First-principles data

| Crystal | Space group | Theory | Reflectivity at 450 nm [%] | Reflectivity at 550 nm [%] | Reflectivity at 633 nm [%] | Reflectivity at 650 nm [%] |
|---|---|---|---|---|---|---|
| Pd5ZnP | P4/mmm, no. 123 | DFT (r2SCAN) | 59 | 59 | 61 | 61 |
| YB2C2 | I4/mcm, no. 140 | DFT (r2SCAN) | 27 | 21 | 24 | 24 |
| La3Au2Ge2 | C2/m, no. 12 | DFT (r2SCAN) | 43 | 49 | 49 | 50 |
| La5Ru3Zn2 | I213, no. 199 | DFT (r2SCAN) | 58 | 58 | 56 | 57 |